DFT results

KLi2P (Pmmn), (001) face, slab: large / the study of adsorption in HSE06+D4 (starting from r²SCAN's structures) / adsorption energy E_ads of CO calculated using HSE06 with the D4 dispersion correction: -0.45 eV
PbMg2ZrO6 (R3), neutral O vacancy, O-rich / DFT-r2SCAN / E_f: 2.16 eV
YPd2In (I4/mmm) / DFT-r2SCAN / computed Eg: 0.00 eV
Pm2Sn2O7 (Fd-3m) / r²SCAN+rVV10 / volume per atom: 13.3 Å³/atom
ordered ZnTe0.75Se0.25 (P-43m) / DFT-HSE06 / computed Eg: 2.08 eV
ordered In1.5Ga0.5O3 (Ia-3) / DFT-HSE06 / computed min. direct gap: 2.87 eV / computed fundamental gap including spin–orbit effects: 2.79 eV / mass per unit volume: 6.94 g cm⁻³ / energy relative to competing phases: 45 meV atom⁻¹
AlSb (P63mc), (11-20) surface / DFT-r2SCAN / ionization energy: 5.16 eV [measured: AlSb (F-43m): ionisation energy 5.2 eV]
Hf3Ti2N6 (R-3m) / DFT-PBEsol / mass per unit volume: 9.33 g cm⁻³ / energy relative to competing phases: 116 meV atom⁻¹ / density of states at the Fermi level: 0.20 per eV per atom
Mo2RePt3 (Pmma) / DFT-PBEsol / K0: 321 GPa
Zr27C26 (Fm-3m) / DFT-r2SCAN / mass per unit volume: 6.52 g cm⁻³ / energy relative to competing phases: -1 meV atom⁻¹ / cohesive energy of the solid: 7.63 eV/atom / density of states at the Fermi level: 0.16 per eV per atom
Sc4ZrN4 (C2/m), (101) surface / DFT-r2SCAN / WF: 2.31 eV
Y2GaVO6 (P21/c) / DFT-r2SCAN / shear modulus: 91 GPa / Young's modulus (Y): 238 GPa
Mg2CdP2 (I-42d), (110) face / DFT-r2SCAN / E_surf: 0.66 J/m²
W4B7N7S8 (P-6) / DFT-r2SCAN / mass per unit volume: 5.09 g cm⁻³ / energy relative to competing phases: 20 meV atom⁻¹ / cohesive energy of the solid: 6.21 eV/atom
Be2BPN4 (I-4), (123) surface / DFT-r2SCAN (remark: may be polar) / E_surf: 2.96 J/m²
Ti3Al7 (C2/m), (001) face / DFT-PBEsol / WF: 4.55 eV